Computed values

formula	space group	expt.	theory	computed band gap E_g [eV]
ZnAl2Se4	I-42m	ZnAl2Se4 (I-4): band gap 3.68 eV (single crystal, 10 K, direct, from A exciton series limit, E||c, excitonic reflection spectra)	WC	1.97
tetragonal AgBiF₄	P4/mmm, tetragonal	-	PBEsol+D4	1.82
monoclinic AsLa₄PSb₂	P2/m, monoclinic	-	HSE06	0.00
orthorhombic BaIrRh	Imma, orthorhombic	-	PBEsol	0.00